crystal & space group & case & functional & remark & result \\
\hline
MgO & Fm$\bar{3}$m, #225 & (1 1 1) face, 17.0 Å slab with stepped termination, surface cell a = 5.93 Å, b = 5.93 Å, γ = 60°, one of its two surfaces, O site at depth 1.77 Å from the outermost atom & r²SCAN & may depend on the slab's thickness & partial charge from Bader analysis -1.69 e; minimum O-Mg distance 1.988 angstrom \\
Si & Fd$\bar{3}$m, #227 & (3 1 0) face, 18.1 Å slab with stepped termination, surface cell a = 10.18 Å, b = 10.18 Å, γ = 115°, one of its two surfaces, Si site at depth 0.13 Å from the outermost atom & r²SCAN & - & partial charge from Bader analysis 0.16 e; nearest-neighbour Si-Si distance 2.306 angstrom \\
AlAs & F$\bar{4}$3m, #216 & (1 1 1) face, 19.7 Å slab with stepped termination, surface cell a = 8.03 Å, b = 8.03 Å, γ = 60°, one of its two surfaces, As site at depth 0.74 Å from the outermost atom & r²SCAN & may depend on the slab's thickness & partial charge from Bader analysis -1.84 e; minimum As-Al distance 2.428 angstrom \\
InAs & F$\bar{4}$3m, #216 & (1 1 1) face, 21.2 Å slab with stepped termination, surface cell a = 8.64 Å, b = 8.64 Å, γ = 60°, one of its two surfaces, In site at depth 1.81 Å from the outermost atom & r²SCAN & may depend on the slab's thickness & partial charge from Bader analysis 0.85 e; minimum In-As distance 2.682 angstrom \\